Calculated properties

r²SCAN-D4/SMD//B3LYP-D4 predicts that B-O bond breaking by aqueous HF etchant in a B(OH)2-OSi(OH)3 cluster model of BSG (borosilicate glass) (microsolvated by 6 extra waters, 1 mol/L etchant, associative route) (remark: this method missed its lab check) has a ΔGRC relative to isolated reactants (T = 25 °C) of 2.7 kJ/mol, a free energy of TS1 (B–F formation with H transfer) relative to the isolated reactants at 25 °C of 32.1 kJ/mol, a G(first intermediate, adduct) − G(separated reactants) at 25 °C of 3.3 kJ/mol, a relative free energy of the second transition structure (H transfer) at 25 °C, with the sum of the isolated reactants set to zero of 19.5 kJ/mol, a ΔG(IM2) relative to isolated reactants (adduct, T = 25 °C) of 18.0 kJ/mol and a relative Gibbs energy of TS3 (B-O scission, 25 °C, separated reactants = 0) of 30.7 kJ/mol.